Calculated properties

Formula & Space group & Case & measured & Theory & Remark & Result \\
\hline
tetragonal CoPt2Sc & P4/mmm & - & - & PBEsol+SOC & - & density of states within about 0.2 eV of the Fermi level 0.906 states/eV per atom; largest spin moment on one atom 1.454 μB; largest orbital moment on one atom, in size 0.107 μB \\
KTlZn2P2 & P-3m1 & - & - & DFT-r2SCAN & - & elastic constant C13 15.85 GPa; elastic constant C33 54.57 GPa; elastic constant C44 19.36 GPa; Poisson's ratio (Hill average) 0.232; longitudinal speed of sound in a polycrystal 4.079 km/s; transverse speed of sound in a polycrystal 2.409 km/s \\
monoclinic Cu2FeNi4 & C2/m & - & - & DFT-r2SCAN & - & density of states within about 0.2 eV of the Fermi level 0.817 states/eV per atom; spin polarisation near the Fermi level -62.32 %; shear modulus (Hill average) 76.90 GPa; Young's modulus (Hill average) 203.8 GPa; largest spin moment on one atom 3.075 μB; Poisson's ratio (Hill average) 0.325 \\
rhombohedral Co3Fe2Ni2 & R3m & - & - & MEAM (force field) & without LO-TO splitting & top optical phonon 378 cm⁻¹ \\
CsScFe2F10 & Pmma & - & - & DFT-r2SCAN & - & calculated gap between filled and empty bands at the mesh's k-points, which can be wider than the band gap (0 if under 0.1 eV) 2.84 eV \\
monoclinic CdCu2GeSe2Te2 & C2 & -0.8% biaxial strain in the (010) plane & - & DFT-PBEsol & - & energy relative to the unstrained cell 0.658 meV/atom; mean in-plane stress, positive in tension -0.500 GPa \\
trigonal Bi2O6Sr & P-31m & +2% uniaxial strain along [11-20] & unstrained Bi2O6Sr (P-31m): optical gap 1.93 eV (diffuse reflectance) & evGW0@PBEsol & - & calculated band gap 2.75 eV \\
tetragonal AgCuHg5 & I4mm & - & - & AM05 & doubtful: it includes the strain energy of another functional's geometry & energy of formation -0.02 eV per atom \\
orthorhombic LaO4Y2 & Cmcm & +0.75% biaxial strain in the (001) plane & - & DFT-r2SCAN & - & calculated band gap 0.00 eV \\
monoclinic Co3CuPt3 & Cm & +2.25% shear strain between [001] and [010] & - & DFT-HSE06 & doubtful: the run may have ended in a false, metastable or unconverged electronic or spin state & density of states within about 0.2 eV of the Fermi level 0.272 states/eV per atom; spin polarisation near the Fermi level -11.31 %; largest spin moment on one atom 2.239 μB \\
tetragonal MnPSrZn & P4/nmm & - & - & DFT-HSE06 & - & density of states within about 0.2 eV of the Fermi level 0.352 states/eV per atom; spin polarisation near the Fermi level -38.78 %; largest spin moment on one atom 4.331 μB \\
rhombohedral AgINi2O6 & R3 & - & - & DFT-r2SCAN & not the ground state; doubtful & hole mass (harmonic mean over directions) 2.096 m_e \\
Pb3CdS3Se & R3m & - & - & PET-OMAD-S (machine-learned potential) & - & elastic constant C44 35.80 GPa; Poisson's ratio (Hill average) 0.314; longitudinal speed of sound in a polycrystal 3.425 km/s; transverse speed of sound in a polycrystal 1.783 km/s; elastic Debye temperature 203.9 K \\
rhombohedral SSb4Se3Te2 & R3m & -3% biaxial strain in the (0001) plane, other dimensions held & - & TASK & - & hole mass (harmonic mean over directions) 0.256 m_e \\
orthorhombic Al6Eu2MgZn & C222 & - & - & HISS & - & net moment 1.41 μB per atom \\
monoclinic C7H4NiO2S7 & C2/c & at 2 GPa & - & MACE-MPA-0+D3(BJ) (machine-learned potential) & without LO-TO splitting & top optical phonon 3137 cm⁻¹ \\